Calculated properties

Crystal  Space group  Case  Functional  Result
Nb2VCo3  P63/mmc  (11-21) surface  r2SCAN meta-GGA  surface energy per unit area 2.97 J/m2
Pd12NbSc3  No. 123  -  r2SCAN meta-GGA  r2SCAN resistivity of a square wire of width 8 nm at 300 K, including any spin-orbit correction 23.0 μΩ-cm; Drude momentum relaxation time of electrons at 300 K in r2SCAN, with any spin-orbit coupling correction included 36.1 fs; ρ_ph(77 K) from Ziman's formula (r2SCAN, with any SOC correction) 1.85 μΩ-cm; ω_p (r2SCAN + SOC correction, if any) 3.35 eV; temperature coefficient of resistivity (TCR) due to electron-phonon scattering at 300 K 0.362 % per K; maximum-to-minimum directional resistivity ratio from r2SCAN with any spin-orbit coupling correction 1.41